Computed values

HSE06 on r²SCAN geometries gives an In atom (neighbours O at 2.12, 2.16, 2.22, 2.24 and 2.35 Å; nearest metal Zn at 3.05 Å; 1.95 Å from the defect) with the most spin in its sphere at an O vacancy (charge +1; the missing O was bonded to 1 In and 2 Zn; nearest metals In at 2.0 Å, Zn at 2.0 Å, Zn at 2.5 Å, In at 3.4 Å and In at 3.4 Å) in amorphous In-Ga-Zn oxide (In:Ga:Zn = 1:3:2) (remark: not checked against measurements; a learned potential made the glass; this method's Ga and In couplings were 30 to 70% too small in two measured radicals; the isotropic part lacks core polarization; this form is never the stable one in HSE06) an isotropic hyperfine parameter a for In-115 of 3431 MHz, a ¹¹⁵In hyperfine interaction along the principal axis of weakest coupling of 3344 MHz, a ¹¹⁵In HFCC (intermediate-magnitude principal component) of 3346 MHz and a strongest principal hyperfine coupling to the indium-115 nucleus of 3604 MHz.
r2SCAN predicts that an H atom (of a hydroxyl; nearest O at 0.975 and 1.88 Å; its O has Zn at 2.12 Å (which has 4 O), In at 2.22 Å (6 O), In at 2.38 Å (4 O)) at interstitial H (charge -1; as a hydroxyl; nearest metals Zn at 2.7 Å, Ga at 2.7 Å, Zn at 2.7 Å, In at 2.8 Å and In at 3.0 Å) in amorphous 4:2:3 indium-gallium-zinc oxide (remark: such values missed their lab check, which had only other elements; a learned potential made the glass; metals trap two of the electrons, and in HSE06 such forms are almost never as stable as charge +1; includes a lasting rearrangement of the glass) has a ²H quadrupolar coupling constant (C_Q) of 0.261 MHz and a quadrupolar asymmetry of 0.04.
PBE0-D3(BJ)/SMD//B3LYP-D4 predicts that the cleavage of the Si–Ge bond by aqueous HF2⁻ in the SiH2(OH)-Ge(SiH3)3 cluster model of SiGe (3 further explicit waters, etchant at 1 mol/L, associative path) (remark: this method missed its lab check; in ωB97M-V/SMD it lies below a neighboring minimum, so is no barrier from that side; the vibrations don't confirm a saddle) has a Gibbs energy of the Si–Ge cleavage transition state (TS2) at 25 °C measured from the reactants at infinite separation of 30.5 kJ mol⁻¹.
rev-vdW-DF2 predicts that atomic Br adsorbed on Mo(110) precovered with 8.0 N per nm² (1.12 nm² cell) (remark: this method missed its lab check on clean surfaces) has a binding energy to the surface (negative if bound) of -2.95 eV and a shift in adsorption energy vs. the clean surface (positive if weaker) of 1.10 eV.
PBEsol on rescaled r²SCAN geometries gives the H_i defect in TiAlN2 in I41/amd (under 1 bar of H2, if no compound forms) (remark: not checked against measurements) a log10 of the equilibrium concentration of dissolved H in atoms per host atom at 100 °C of -35.9, a log10 of the equilibrium concentration of dissolved H in atoms per host atom at 400 °C of -21.4 and a log10 of the equilibrium concentration of dissolved H in atoms per host atom at 800 °C of -14.6.
HSE06 on r²SCAN geometries gives an O atom (bonded to 1 Ga and 2 Zn at 1.79 to 1.96 Å) in amorphous 1:1:4 indium-gallium-zinc oxide (defect-free, quenched sample 4) (remark: such values missed their lab check; a learned potential made the glass) a ¹⁷O C_Q of 4.55 MHz.
ωB97M-V//ωB97X-D3(BJ) gives the EI fragmentation V(OH)4 + e⁻ → [OH]⁺ + V(OH)3 + 2e⁻ (gas phase) (remark: not checked against measurements) a thermochemical threshold E_th(0 K) of 16.74 eV.
r²SCAN ΔSCF on r²SCAN+rVV10 geometries gives a C atom (bonded to 3 H and N; one of 9 alike) of intact adsorbed Ta(NMe2)5 on bare Rh(111) (coverage 1.01 per nm²) (remark: not checked against measurements; at best metastable, as a reacted form is lower) an initial-state part of the C 1s shift (relative to C bonded to 3 H and N in gaseous Ta(NMe2)5, after adding the adsorbate-free surface's work function) of 1.78 eV.